Computed values

DFT-PBEsol run on rubidium sodium manganese fluoride Rb2NaMnF6 [I4/mmm], (100) facet, d_slab = 5.9 Å finished: electron affinity χ = 3.48 eV
HLE17 run on 2H-VSe2 [P63/mmc], two-dimensional structure, 1-layer finished: electron affinity χ = 6.96 eV
DFT-HSE06 run on potassium calcium tin sulfide K2CaSn2S4 [C2/m], (100) facet, d_slab = 19.5 Å finished: electron affinity χ = 2.68 eV
DFT-r2SCAN run on scandium telluride Sc2Te3 [P21/m], (010) facet, d_slab = 6.1 Å finished: electron affinity χ = 4.41 eV
DFT (LDA) run on (010)-oriented AgBi2Se3Cl surface [P21/m], d_slab = 6.1 Å finished: electron affinity χ = 4.40 eV
r2SCAN+rVV10 run on barium bismuth oxide BaBi2O6 [Fddd], (010) facet, d_slab = 6.1 Å finished: electron affinity χ = 4.83 eV
DFT-HSE06 run on YAlN2 [Pna21], (100) surface, 11.9 Å film finished: electron affinity χ = 1.43 eV
HLE17 run on GaAl2As3 [Cmc21], (100) surface, 12.0 Å film finished: electron affinity χ = 4.56 eV
DFT-HSE06 run on lanthanum molybdenum oxide LaMoO4 [C2/c], (010) facet, d_slab = 17.2 Å finished: electron affinity χ = 2.99 eV
DFT-PBEsol run on (010)-oriented In4AlP2Sb3 surface [Imm2], d_slab = 8.8 Å finished: electron affinity χ = 4.14 eV
r2SCAN+rVV10 run on scandium bromide ScBr3, tellurium substitutional on bromine in a sheet, 1 of 24 replaced finished: electron affinity χ = 5.53 eV
DFT-HSE06 run on (010)-oriented Cd2STe surface [Pmc21], d_slab = 22.5 Å finished: electron affinity χ = 4.27 eV
SCAN+rVV10 run on tin platinum oxide SnPtO4 [I41md], (110) facet, d_slab = 11.6 Å finished: electron affinity χ = 6.45 eV
DFT-r2SCAN run on CdHg3Se2Te2 [R3m], (11-20) surface, 8.9 Å film finished: electron affinity χ = 4.33 eV
DFT-r2SCAN run on (100)-oriented CuSbSe surface [Pmn21], d_slab = 3.8 Å finished: electron affinity χ = 4.39 eV
DFT-r2SCAN run on (11-20)-oriented intermetallic CsNa5Bi2 surface [P3m1], d_slab = 13.6 Å finished: electron affinity χ = 3.00 eV